compound  space group  method  result
rhombohedral FeF3  R-3c  r²SCAN+U  energy gain of the most stable altermagnetic configuration over the lowest non-altermagnetic one 41.3 meV per magnetic atom
tetragonal copper chromite  I41/amd, tetragonal  r²SCAN  energy gain of the most stable altermagnetic configuration over the lowest non-altermagnetic one 1.3 meV per magnetic atom; average altermagnetic spin splitting 0.039 eV; maximum altermagnetic spin splitting 0.25 eV
Co2CrBr6 (cobalt chromium bromide)  Pnnm, orthorhombic  r²SCAN+U  energy gain of the most stable altermagnetic configuration over the lowest non-altermagnetic one 10.0 meV per magnetic atom; average altermagnetic spin splitting 0.062 eV; maximum altermagnetic spin splitting 0.32 eV
CuSe2O5  C2/c  r²SCAN  energy gain of the most stable altermagnetic configuration over the lowest non-altermagnetic one 0.0 meV per magnetic atom; average altermagnetic spin splitting 0.029 eV; maximum altermagnetic spin splitting 0.17 eV
NaFeO2 (sodium ferrite)  I-42d, tetragonal  PBE+U  energy gain of the most stable altermagnetic configuration over the lowest non-altermagnetic one 75.8 meV per magnetic atom; maximum altermagnetic spin splitting 0.14 eV
La3FeSb6  C222  r²SCAN  energy gain of the most stable altermagnetic configuration over the lowest non-altermagnetic one 1.7 meV per magnetic atom; average altermagnetic spin splitting 0.018 eV; maximum altermagnetic spin splitting 0.11 eV; current spin polarization along the optimal direction 3 %
ordered Rb0.5Li0.5MnAs  P4/nmm, tetragonal  r²SCAN+rVV10  energy gain of the most stable altermagnetic configuration over the lowest non-altermagnetic one 0.4 meV per magnetic atom; average altermagnetic spin splitting 0.058 eV; maximum altermagnetic spin splitting 0.24 eV